Simulation summary

Task: estimate the r²SCAN result for D022 HfAl3 (space group I4/mmm).
Answer: energy of formation -0.4 eV per atom